Compound  Symmetry  Theory  Average distance between Cu and its 6 nearest neighbours [Å]  Average distance between Pd and its 6 nearest neighbours [Å]
Zr4CuPd3Al4  P2/m  r²SCAN  2.611  2.625